First-principles data

We ran r²SCAN on the recoil ejection of Cl from the surface of rearranged form of bare β-Ga2O3(010), then modified (O replaced by 2 Cl: 0.7 per nm²) (kick along the outward normal to the Cl atom, which has 2 Cl-Ga bonds to the surface and is outermost, 1.37 nm² cell at 0 K) (remark: not checked against measurements) and found that its energy required to fully detach neutral Cl without re-optimisation of any atomic positions is 4.64 eV.
When the O-O pair (O_i–O_i) in zinc blende SiGe (F-43m) (an ordered alloy, charge 0, Cs symmetry, local vibrational mode: the highest of 7, mainly a stretch of Si-O) is calculated with RPBE at r2SCAN's lattice, the harmonic vibrational frequency (64-site supercell, single k-point) is 920 cm^-1.
When O in-diffusion at the Si-terminated (021) surface of C49-TiSi2 (axes a < c < b, the most weakly bound atom of an adsorbed layer of 4.9 O atoms/nm² (4 per cell), with the others left on the surface, from its most stable site on the surface to that up to 2.37 Å deep) is calculated with rev-vdW-DF2 + harmonic transition-state theory (remark: not checked against measurements; the real surface would probably be partly covered by its own adatoms), the decadic logarithm of the 200 °C rate coefficient in s⁻¹ is -9.9, the decadic logarithm of the 300 °C rate coefficient in s⁻¹ is -5.9 and the decadic logarithm of the 400 °C rate coefficient in s⁻¹ is -3.0.
When F-43m GaP with [Se_P] = 1.5×10²¹ cm⁻³ (6.25% of P sites) (periodic dopants in charge state q = 0, undoped lattice parameters from r2SCAN, w/o SOC) is calculated with HSE06 on r2SCAN geometries (remark: not checked against measurements), the band velocity at E_F normalised to the undoped value after correction for band folding by the dopant array is 1.01, the Bloch character of the unfolded band at the Fermi energy is 90 %, the projection of the band onto Se atoms at the Fermi surface is 4.5 % and the site-projected band weight at the Fermi surface (replaced atom, before doping) is 2.4 %.
We ran r²SCAN on VC (Fm-3m) (in tension along [111], other stresses relaxed) (remark: run without spin, though a magnetic state lies lower at the highest stress; past the first instability in r2SCAN) and found that its E_strain at tensile strain ε = 10% is 130.5 meV/atom, its E_strain at tensile strain ε = 12.5% is 197.8 meV/atom, its E_strain at tensile strain ε = 15% is 275.8 meV/atom, its E_strain at tensile strain ε = 17.5% is 362.8 meV/atom, its E_strain at tensile strain ε = 20% is 456.0 meV/atom and its E_strain at tensile strain ε = 22.5% is 553.1 meV/atom.
We ran LAK on r2SCAN geometries on InGaZnO4:Mn (R3m, 11.1% substitution on the Zn site, [Mn] = 1.4×10²¹ cm⁻³) (layered Ga/Zn ordering, periodically repeated neutral impurities, r2SCAN lattice of the pure host crystal, spin-orbit coupling not included) (remark: not checked against measurements; one dopant per cell can't show mixed charge states) and found that its no. of free carriers per dopant (host conduction or valence band) is 0.00.
We ran HSE on the P-Si pair (PGe–SiGe) in diamond-cubic Ge (at the measured lattice, charge +1, C3v symmetry, local vibrational mode: the 3rd highest of 3, 2-fold degenerate) and found that its harmonic vibrational frequency (64-site supercell, single k-point) is 338 cm^-1.
We ran harmonic transition-state theory on RPBE//rev-vdW-DF2 on the reaction MoBr4* → MoBr3* + Br* on Mo(110) precovered with 3.6 C2H5 per nm² (1.12 nm² cell) (remark: an adsorbed state may be short-lived; the saddle has no imaginary mode on a rigid slab; an earlier saddle may be higher; may be too fast, as any rise to the separated fragments isn't counted; further bonds break past the saddle) and found that its log10(k_f/s⁻¹) at 200 °C is 11.1, its log10(k_f/s⁻¹) at 300 °C is 11.4 and its log10(k_f/s⁻¹) at 400 °C is 11.6.
We ran PBE0-D3(BJ)/SMD//B3LYP-D4 with 12 explicit outer waters on the aqueous [TiOF(OH)3]²⁻/[TiF(OH)4]²⁻ couple with H⁺ uptake (remark: the method's mean absolute error on like measurements is 0.19 V) and found that its standard electrode potential relative to the standard hydrogen electrode (SHE) is -0.64 V.
When the reaction Ru(hfac)2(CO)2(g) + BH3(g) → Ru(s) + BH2OC(CF3)(CHC(CF3)(O))(g) + Hhfac(g) + 2 CO(g) (Hhfac: hexafluoroacetylacetone (enol), hfac: hexafluoroacetylacetonate) is calculated with r2SCAN+rVV10//rev-vdW-DF2 (remark: this method missed its lab check, putting depositions too far uphill), the E_elec(products) − E_elec(reactants) is 0.66 eV, the ΔG_rxn (200 °C, each gas at 1 bar) is -1.04 eV, the ΔG_rxn (300 °C, each gas at 1 bar) is -1.38 eV and the ΔG_rxn (400 °C, each gas at 1 bar) is -1.71 eV.
We ran r²SCAN on V_O + H near the interface of a-HfO2 on a-SiO2 (d_int = 2.7 Å (in a-HfO2, from interface #1)) (remark: one site in one model; includes a wider rearrangement of the stack; a lower structure may be missing; not checked against measurements) and found that its hydrogen binding energy with respect to interstitial H 3.8 Å into amorphous HfO2 (positive = bound), Fermi level in the middle of the amorphous HfO2 band gap is -0.29 eV.
We ran harmonic transition-state theory on optB88-vdW//rev-vdW-DF2 on the reaction Al(iPr-amd)(C2H5)* → Al(C2H5)* + iPr-amd* on Al/Cu-terminated θ-CuAl2(101) (iPr-amd: N,N'-diisopropylacetamidinate) (remark: the same calculation in rev-vdW-DF2 missed its lab check on barriers; a much lower path may exist; DFT didn't follow the whole path) and found that its log10(k_f/s⁻¹) at 200 °C is -0.4, its log10(k_f/s⁻¹) at 300 °C is 1.8, its log10(k_f/s⁻¹) at 400 °C is 3.4 and its log₁₀(k_−1/s⁻¹), reverse step, per site with θ = 1 for each reacting adsorbate, T = 300 °C is 4.9.
When the Ga-La pair (GaAl–LaAl) in corundum (Al2O3) (charge +2, spin 1, about C1 symmetry, nucleus: O with 2 Al at 1.89 to 1.94 Å, 1 Ga at 1.94 Å, 1 O at 2.17 Å and 1 La at 2.23 Å, 2.17 Å from the atom with the most spin) is calculated with PBEsol on HSE06 geometries, the ¹⁷O A_iso is -20.9 MHz, the axial component of the ¹⁷O hyperfine tensor, (A∥ − A_iso)/2 is -21.7 MHz, the ¹⁷O C_Q is -2.85 MHz and the Voronoi spin population of the atom is 0.265 electrons.
We ran r²SCAN on an ordered substitutional alloy with Si occupying 1/8 of the Ti sites in TiN (Fm-3m) (neutral Ti7SiN8 cell of symmetry Fm-3m, in tension along [100], other stresses relaxed) and found that its transverse strain ε_[010] under an applied tensile strain of 13.8% is -2.0 %.
We ran r2SCAN + defect scattering theory on a N interstitial (N_i) in Pt2Al3 (P-3m1) (with one Pt atom displaced off-site) (remark: not checked against measurements; less reliable, as a host atom has left its site; spin-orbit coupling would change it) and found that its orientationally averaged specific residual resistivity (dilute limit) is 43.8 μΩ cm per at.%, its a-axis residual resistivity per atomic percent in the dilute limit is 32.7 μΩ cm per at.% and its Δρ_0,c per at.% in the dilute limit is 66.1 μΩ cm per at.%.
We ran r²SCAN on ZnO:Mn (P6_3mc, N_Mn = 5.9×10²⁰ cm⁻³, substitutional on 1.39% of the Zn sublattice) (periodic dopants in charge state q = 0, undoped lattice parameters from r2SCAN, w/o SOC) (remark: not checked against measurements) and found that its M_rms·V_cell for dopant scattering of electrons (q = 0.40 Å⁻¹, states 0.54 eV from E_c) is 25 eV Å³.